Task: estimate the rSCAN result for RuCo3NiSi10 (space group Imm2).
Answer: average DOS within approximately ±0.4 eV of the Fermi level 0.336 states/eV per atom

Task: estimate the GGA-PBEsol result for CoNi3Si8 (space group Pmmm) (+2% biaxial strain in the (001) plane).
Answer: average DOS within approximately ±0.4 eV of the Fermi level 0.237 states/eV per atom

Q: What does GGA-PBEsol give for Ta2Nb2CuAgAl10 (space group I4/mmm) (remark: doubtful: the average over energy may be far from the value at the Fermi level itself, and can even change the other way)?
A: The average DOS within approximately ±0.4 eV of the Fermi level is 0.556 states/eV per atom.

Q: What does r2SCAN+D4 give for Ga3B3N5As (space group P3m1) (-1.6% biaxial strain in the (0001) plane) (remark: doubtful)?
A: The average DOS within approximately ±0.4 eV of the Fermi level is 0.108 states/eV per atom.

Q: What does GGA-PBE give for antiperovskite Fe3GaN (spins alternating (111) planes) (remark: doubtful: the average over energy may be far from the value at the Fermi level itself, and can even change the other way)?
A: The average DOS within approximately ±0.4 eV of the Fermi level is 0.999 states/eV per atom.

Q: What does GGA-PBE give for VO (space group I4/mmm) (+3.6% shear strain between [110] and [001])?
A: The average DOS within approximately ±0.4 eV of the Fermi level is 0.534 states/eV per atom, the maximum site-projected spin moment is 2.007 μ_B, the strain energy per atom is -0.421 meV per atom and the τ is -0.336 GPa.

Task: estimate the GFN1-xTB (tight binding) result for W3ReS2Se6 (space group Pm) (+0.5% biaxial strain in the (001) plane).
Answer: average DOS within approximately ±0.4 eV of the Fermi level 0.226 states/eV per atom, strain energy per atom 0.626 meV per atom and avg. in-plane stress (+ = tension) 0.855 GPa

Q: What does LDA give for ordered Mg0.5Hg0.5O (space group Amm2)?
A: The average DOS within approximately ±0.4 eV of the Fermi level is 0.083 states/eV per atom.

Task: estimate the GGA-PBE result for Hf3Nb2Ga3 (space group P63/mcm).
Answer: average DOS within approximately ±0.4 eV of the Fermi level 0.547 states/eV per atom

Task: estimate the GGA-PBE result for B8NAs4Sb3 (space group P3m1).
Answer: average DOS within approximately ±0.4 eV of the Fermi level 0.079 states/eV per atom

Task: estimate the GGA-PBE result for Mn2FePd9 (space group P4/mmm) (on the lattice of Mn2FeNi9).
Answer: average DOS within approximately ±0.4 eV of the Fermi level 0.787 states/eV per atom, spin polarization near EF 13.01 % and maximum site-projected spin moment 3.332 μ_B

Task: estimate the LAK result for Ta2Cr3NbC6 (space group Pmmm) (-0.75% uniaxial strain along [010]).
Answer: average DOS within approximately ±0.4 eV of the Fermi level 0.232 states/eV per atom, spin polarization near EF 28.98 % and maximum site-projected spin moment 2.580 μ_B

Q: What does GGA-PBEsol give for Ta3CP2 (space group Amm2)?
A: The average DOS within approximately ±0.4 eV of the Fermi level is 0.386 states/eV per atom.

Q: What does r²SCAN give for BiNbTe4 (space group P21/m)?
A: The average DOS within approximately ±0.4 eV of the Fermi level is 0.659 states/eV per atom.

Q: What does GGA-PBEsol give for AgPd6AuSn4 (space group C2/m)?
A: The average DOS within approximately ±0.4 eV of the Fermi level is 0.343 states/eV per atom.

Task: estimate the GGA-PBEsol result for ScRe6Ge6 (space group P6/mmm).
Answer: average DOS within approximately ±0.4 eV of the Fermi level 0.789 states/eV per atom